Simulation summary

Na2Al2SeS3 (P1) by MS2 (remark: doubtful: it includes the strain energy of another functional's geometry) => excess enthalpy over a mechanical mixture of C2/c NaAlSe2 and C2/c NaAlS2 4.307 meV/atom